LAK run on L10 CuNi (remark: doubtful: it includes the strain energy of another functional's geometry) finished: enthalpy of mixing ΔH_mix with respect to pure Fm-3m nickel and Fm-3m copper = 126.3 meV atom⁻¹
EAM (force field) run on Cu3Ni [Pm-3m, #221] finished: enthalpy of mixing ΔH_mix with respect to pure Fm-3m nickel and Fm-3m copper = 18.74 meV atom⁻¹
LAK run on CuNi3 [Pm-3m] (remark: doubtful: it includes the strain energy of another functional's geometry) finished: enthalpy of mixing ΔH_mix with respect to pure Fm-3m nickel and Fm-3m copper = 78.16 meV atom⁻¹